{"formula": "La-Zn-Al compound LaZnAl3", "sg": "I-4m2, tetragonal", "xc": "r2SCAN", "mean Bader basin volume (La) [Å³]": 23.7, "mean Bader basin volume (Zn) [Å³]": 21.5, "mean Bader basin volume (Al) [Å³]": 19.4}
{"formula": "strontium copper tin arsenide (Sr2Cu4SnAs3)", "sg": "P-4m2, tetragonal", "xc": "r2SCAN", "mean Bader basin volume (Sr) [Å³]": 18.2, "mean Bader basin volume (Cu) [Å³]": 15.3, "mean Bader basin volume (Sn) [Å³]": 23.7, "mean Bader basin volume (As) [Å³]": 24.2}
{"formula": "La4C2N5", "sg": "C2/m, monoclinic", "xc": "r2SCAN", "mean Bader basin volume (La) [Å³]": 19.7, "mean Bader basin volume (C) [Å³]": 6.9, "mean Bader basin volume (N) [Å³]": 13.4}
{"formula": "La-Zr-In compound LaZrIn2", "sg": "P4/mmm, tetragonal", "xc": "r2SCAN", "mean Bader basin volume (La) [Å³]": 24.6, "mean Bader basin volume (Zr) [Å³]": 19.4, "mean Bader basin volume (In) [Å³]": 28.8}
{"formula": "Sr-Mg compound Sr2Mg3", "sg": "Cmce, orthorhombic", "xc": "r2SCAN", "mean Bader basin volume (Sr) [Å³]": 26.8, "mean Bader basin volume (Mg) [Å³]": 41.7}
{"formula": "palladium titanium selenide (PdTi3Se6)", "sg": "R-3, rhombohedral", "xc": "r2SCAN", "mean Bader basin volume (Pd) [Å³]": 17.1, "mean Bader basin volume (Ti) [Å³]": 9.7, "mean Bader basin volume (Se) [Å³]": 26.8}
{"formula": "rubidium potassium cerium chloride (RbKCeCl6)", "sg": "P-31c, trigonal", "xc": "r2SCAN+rVV10", "mean Bader basin volume (Rb) [Å³]": 28.8, "mean Bader basin volume (K) [Å³]": 21.8, "mean Bader basin volume (Ce) [Å³]": 17.6, "mean Bader basin volume (Cl) [Å³]": 36.9}
{"formula": "Rb2BeSiTe4", "sg": "Fddd", "xc": "r2SCAN+rVV10", "mean Bader basin volume (Rb) [Å³]": 31.4, "mean Bader basin volume (Be) [Å³]": 3.1, "mean Bader basin volume (Si) [Å³]": 15.0, "mean Bader basin volume (Te) [Å³]": 51.5}
{"formula": "magnesium zirconium carbide (MgZr2C)", "sg": "R-3m, rhombohedral", "xc": "r2SCAN", "mean Bader basin volume (Mg) [Å³]": 16.2, "mean Bader basin volume (Zr) [Å³]": 21.9, "mean Bader basin volume (C) [Å³]": 15.5}
{"formula": "CrRuGa", "sg": "I4mm", "xc": "r2SCAN", "mean Bader basin volume (Cr) [Å³]": 10.8, "mean Bader basin volume (Ru) [Å³]": 17.1, "mean Bader basin volume (Ga) [Å³]": 12.8}
{"formula": "Mg-Pd-Au compound Mg4Pd7Au", "sg": "P-1, triclinic", "xc": "r2SCAN", "mean Bader basin volume (Mg) [Å³]": 5.6, "mean Bader basin volume (Pd) [Å³]": 20.9, "mean Bader basin volume (Au) [Å³]": 19.4}
{"formula": "Na3Sr2MoO6", "sg": "C2/m", "xc": "r2SCAN+U", "mean Bader basin volume (Na) [Å³]": 8.8, "mean Bader basin volume (Sr) [Å³]": 16.6, "mean Bader basin volume (Mo) [Å³]": 9.7, "mean Bader basin volume (O) [Å³]": 16.7}
{"formula": "rubidium strontium molybdenum fluoride (RbSrMoF6)", "sg": "Imma, orthorhombic", "xc": "r2SCAN+U", "mean Bader basin volume (Rb) [Å³]": 28.5, "mean Bader basin volume (Sr) [Å³]": 16.7, "mean Bader basin volume (Mo) [Å³]": 13.4, "mean Bader basin volume (F) [Å³]": 16.6}
{"formula": "V5GeB2", "sg": "I4/mcm, tetragonal", "xc": "r2SCAN", "mean Bader basin volume (V) [Å³]": 10.2, "mean Bader basin volume (Ge) [Å³]": 18.2, "mean Bader basin volume (B) [Å³]": 10.6}
{"formula": "radium yttrium uranium oxide (Ra2YUO6)", "sg": "I4/m, tetragonal", "xc": "r2SCAN+U", "mean Bader basin volume (Ra) [Å³]": 26.9, "mean Bader basin volume (Y) [Å³]": 12.2, "mean Bader basin volume (U) [Å³]": 14.9, "mean Bader basin volume (O) [Å³]": 15.0}
{"formula": "Na3In3TeS8", "sg": "R-3m", "xc": "r2SCAN", "mean Bader basin volume (Na) [Å³]": 9.5, "mean Bader basin volume (In) [Å³]": 15.0, "mean Bader basin volume (Te) [Å³]": 19.4, "mean Bader basin volume (S) [Å³]": 30.5}
{"formula": "Ta-Mo compound Ta3Mo", "sg": "Cmmm, orthorhombic", "xc": "r2SCAN", "mean Bader basin volume (Ta) [Å³]": 17.1, "mean Bader basin volume (Mo) [Å³]": 18.2}
{"formula": "Sr-Cu compound Sr3Cu2", "sg": "R-3, rhombohedral", "xc": "r2SCAN", "mean Bader basin volume (Sr) [Å³]": 28.8, "mean Bader basin volume (Cu) [Å³]": 40.2}
{"formula": "tantalum aluminum germanide (Ta5AlGe2)", "sg": "I4/mcm, tetragonal", "xc": "r2SCAN", "mean Bader basin volume (Ta) [Å³]": 17.1, "mean Bader basin volume (Al) [Å³]": 13.7, "mean Bader basin volume (Ge) [Å³]": 17.1}
{"formula": "Ba2CaAg", "sg": "Cmcm", "xc": "r2SCAN", "mean Bader basin volume (Ba) [Å³]": 41.6, "mean Bader basin volume (Ca) [Å³]": 42.3, "mean Bader basin volume (Ag) [Å³]": 53.5}
{"formula": "Sr2NpO2N2", "sg": "I4/mmm, tetragonal", "xc": "r2SCAN", "mean Bader basin volume (Sr) [Å³]": 17.9, "mean Bader basin volume (Np) [Å³]": 14.0, "mean Bader basin volume (O) [Å³]": 18.1, "mean Bader basin volume (N) [Å³]": 13.7}
{"formula": "potassium lithium cerium sulfide (KLiCeS3)", "sg": "P2_1/m, monoclinic", "xc": "r2SCAN+rVV10", "mean Bader basin volume (K) [Å³]": 21.7, "mean Bader basin volume (Li) [Å³]": 3.4, "mean Bader basin volume (Ce) [Å³]": 18.6, "mean Bader basin volume (S) [Å³]": 35.0}
{"formula": "Ti4MnBi2", "sg": "I4/mcm", "xc": "r2SCAN", "mean Bader basin volume (Ti) [Å³]": 12.7, "mean Bader basin volume (Mn) [Å³]": 19.2, "mean Bader basin volume (Bi) [Å³]": 35.0}
{"formula": "silver zinc indium sulfide (AgZn3InS5)", "sg": "P1, triclinic", "xc": "r2SCAN", "mean Bader basin volume (Ag) [Å³]": 21.9, "mean Bader basin volume (Zn) [Å³]": 13.3, "mean Bader basin volume (In) [Å³]": 18.5, "mean Bader basin volume (S) [Å³]": 26.8}